Simulation summary

Q: What does r2SCAN+U give for silver uranium chloride (Ag3UCl8) (C222)?
A: The occupied Cl 3p band centre relative to the VBM is -2.61 eV.

Task: estimate the r2SCAN+rVV10 result for RbBiZn2Br8 (R-3).
Answer: occupied Zn 3d band centre relative to the VBM -5.84 eV, per-atom electron population of the occupied Br(4p) states 5.5 and occupied Br 4p band centre relative to the VBM -1.78 eV